Computed values

An O atom (bonded to 1 Ga and 2 Zn at 1.85 to 1.95 Å) in low-density a-InGaZnO4 model with ρ = 4.75 g·cm⁻³ (no defects, quench #8) was studied in r²SCAN (remark: such values missed their lab check; a learned potential made the glass), where its ¹⁷O QCC (C_Q) equals 4.67 MHz and its asymmetry parameter η of the electric field gradient tensor equals 0.39.